antipolar orthorhombic (Pbca) HfO2 with Ce on 12.5% of the cation sites, with the dopants clustered on neighbouring sites (no applied stress or strain, modeled with a Hf28Ce4O64 cell) was studied in r2SCAN+rVV10 (remark: not checked against measurements), where its energy relative to the polar Pca21 phase equals -14.0 meV per formula unit.
OH/Mo(321) was studied in rev-vdW-DF2, where its net Bader charge on the adsorbate equals -0.61 e, its work function change on adsorption (one adsorbate per 1.11 nm²) equals -0.12 eV and its highest harmonic wavenumber of the adsorbate equals 3634 cm-1.
gaseous MoMe6⁺ (doublet, in loosely held pieces, cation of: hexamethylmolybdenum) was studied in ωB97X-D3(BJ), where its Hirshfeld charge on the Mo atom equals 0.84 e and its Hirshfeld spin population on the Mo atom equals 0.88.
Within HSE06 hybrid DFT, Na on Pb's site in Pb2ZrTiO6 (space group R3m) (on the 3a site with 9 O neighbours at a mean 2.77 Å) (remark: this charge state isn't settled) is found to have a distance from the Na atom to its nearest neighbour, O (charge +3) of 2.51 Å, a displacement of the Na atom from the lattice site (charge +3) of 0.15 Å, a distance from the Na atom to its nearest neighbour, O (charge -1) of 2.45 Å and a displacement of the Na atom from the lattice site (charge -1) of 0.05 Å.
atomic I overlayer on the Al-Sc co-terminated (111) face of Al3Sc (in-plane cell area 1.16 nm²) was studied in RPBE//rev-vdW-DF2 (remark: not checked against measurements), where its mean formation energy per adsorbate (6.0 per nm², against I2(g)) equals -1.23 eV, its mean formation energy per adsorbate (6.9 per nm², against I2(g)) equals -1.13 eV and its mean formation energy per adsorbate (7.7 per nm², against I2(g)) equals -0.93 eV.
Within scalar-relativistic r2SCAN, a single gas-phase pair of neutral C and Co atoms (lowest-energy state found, separate α and β spatial orbitals) is found to have an expectation value of S² (0.35 Å apart) of 3.75, an expectation value of S² (0.4 Å apart) of 3.75, an expectation value of S² (0.45 Å apart) of 3.75, an expectation value of S² (0.5 Å apart) of 3.75, an expectation value of S² (0.6 Å apart) of 0.75 and an expectation value of S² (0.7 Å apart) of 0.75.
the product complex of the gas-phase silylation AlH(CH3)2 + Si2Cl6 → AlH(SiCl3)(CH3) + SiCl3CH3 (singlet) was studied in PW6B95-D3(BJ)//ωB97X-D3(BJ) (remark: not checked against measurements), where its enthalpy at 298 K relative to the separated reactants equals -81.4 kJ/mol.
Within r2SCAN meta-GGA, oxygen vacancy near the a-SiO2/a-InGaZnO4 interface (model 2) (interface 1, depth 4.2 Å into a-InGaZnO4, 3 gallium neighbors) (remark: one site in one model; a metastable level in HSE06; the glass itself may hold the carrier; the same calculation in HSE06 missed its lab check) is found to have a transition level above valence band of amorphous InGaZnO4 (+1/0) of 1.25 eV.
The O atom (of those within 4 Å) whose 1s level changes most at an O vacancy (charge +2) in a-In-Zn-O (cation ratio In:Zn = 1:3) was studied in LAK with a full core hole on r2SCAN geometries (remark: such values missed their lab check; a learned potential made the glass; some sites include a lasting rearrangement of the glass), where its onset of the O K-edge absorption (where the cross-section reaches 0.25 Mb, with 1 eV broadening, calibrated to ZnO's measured peak, mean over the 3 sites where it's bonded to 4 Zn) equals 531.30 eV, its centroid of the O K-edge absorption (over 528 to 548 eV, with 1 eV broadening, calibrated to ZnO's measured peak, mean over 16 sites) equals 538.44 eV, its centroid of the O K-edge absorption (over 528 to 548 eV, with 1 eV broadening, calibrated to ZnO's measured peak, lowest of 16 sites) equals 537.94 eV, its centroid of the O K-edge absorption (over 528 to 548 eV, with 1 eV broadening, calibrated to ZnO's measured peak, highest of 16 sites) equals 538.84 eV, its scatter (1σ) of the centroid of the O K-edge absorption (over 16 sites) equals 0.25 eV and its centroid of the O K-edge absorption (over 528 to 548 eV, with 1 eV broadening, calibrated to ZnO's measured peak, mean over the 4 sites where it's bonded to 2 In and 2 Zn) equals 538.24 eV.
the reaction SiClOH* → OH* + SiCl* on Mo/Si-terminated tetragonal MoSi2(110) was studied in r2SCAN+rVV10//rev-vdW-DF2 (remark: the same calculation in rev-vdW-DF2 missed its lab check), where its activation barrier from the adsorbed reactant equals 0.88 eV.
The ligand transfer F* + Al(CH3)3 → CH3* + AlF(CH3)2, which hands CH3 to a top Al atom (originally bonded to 2 O and 2 F) on fluorinated α-Al2O3 (0001) surface with an F coverage of 10.2 nm⁻² (surface area of 1.37 nm² per cell) was studied in transition-state theory on ωB97M-V//r2SCAN+rVV10 (remark: r2SCAN+rVV10 missed its lab check on barriers; a higher saddle may lie on the way; the products lie above the transition state; the saddle may be that of another motion; the starting site has a lower form), where its log10 of the rate constant of crossing the barrier in s⁻¹ (from the adsorbed state, 150 °C) equals 11.3, its log10 of the rate constant of crossing the barrier in s⁻¹ (from the adsorbed state, 250 °C) equals 11.6 and its log10 of the rate constant of crossing the barrier in s⁻¹ (from the adsorbed state, 350 °C) equals 11.8.
Within r2SCAN + SOC, Ta2Co (space group I4/mcm) (r2SCAN structure) is found to have a product ρλ of resistivity and mean free path (constant mean free path, along a) of 13.3 ×10⁻¹⁶ Ω m², a product ρλ of resistivity and mean free path (constant mean free path, along c) of 13.5 ×10⁻¹⁶ Ω m² and a product ρλ of resistivity and mean free path (constant mean free path, from the conductivity's mean over directions) of 13.4 ×10⁻¹⁶ Ω m².
an O vacancy with added Cl near the interface of amorphous Al2O3 on amorphous In3GaZn2O8 (0.4 Å into the amorphous In3GaZn2O8 from interface 1) was studied in HISS (remark: one site in one model; a lower structure may be missing; not checked against measurements), where its passivation reaction energy (negative if exothermic) exchanging atoms with Cl2 molecules (Fermi level at mid-gap of amorphous In3GaZn2O8) equals -0.41 eV and its passivation reaction energy (negative if exothermic) from HCl, releasing 1/2 H2 (Fermi level at mid-gap of amorphous In3GaZn2O8) equals 0.61 eV.
Within r2SCAN+rVV10, wurtzite GaN with Ca on 8.33% of the cation sites and Si on 8.33% of the cation sites (stress-free, one quasi-random Ga40Ca4Si4N48 cell, uniform polarization reversal through the layered hexagonal structure) (remark: not checked against measurements) is found to have a switching barrier of 429.0 meV per formula unit, an energy of the reversed state relative to the start, with the dopants left in place of 0.4 meV per formula unit and a spontaneous polarization (half the charge switched along c) of 132.5 μC/cm².
Within r2SCAN meta-GGA, CrB-type vanadium monoboride (r²SCAN meta-GGA geometry, axes labelled b, a, c from longest to shortest) is found to have a product ρλ of resistivity and mean free path (constant mean free path, along a) of 18.0 ×10⁻¹⁶ Ω m², a product ρλ of resistivity and mean free path (constant mean free path, along b) of 11.9 ×10⁻¹⁶ Ω m², a product ρλ of resistivity and mean free path (constant mean free path, along c) of 11.8 ×10⁻¹⁶ Ω m² and a product ρλ of resistivity and mean free path (constant mean free path, from the conductivity's mean over directions) of 13.4 ×10⁻¹⁶ Ω m².
A C atom (bonded to 3 H and Al; one of 2 alike) of intact adsorbed AlMe2Cl on Ru(0001)-(2×2) with 0.25 ML of O in hcp sites (surface coverage 0.99 nm⁻²) was studied in r2SCAN ΔSCF on r2SCAN+rVV10 geometries (remark: its lab check passed, but had no case like this), where its core-level C 1s binding energy (from the Fermi level, calibrated to one measured line) equals 282.78 eV.